First-principles data

formula	space group	theory	remark	result
SnPb5Si2	Amm2	vdW-DF2	-	formation energy per atom 0.3 eV per atom
BeCdGe2As4	I-4	DFT (LDA)	doubtful: it includes the strain energy of another functional's geometry	formation energy per atom -0.1 eV per atom
ZrGeSb	P4/nmm	DFT (r2SCAN)	-	average volume per atom 21 Å^3/atom
CsIBr2	P6_3/mmc	SCAN	-	formation energy per atom -1.2 eV per atom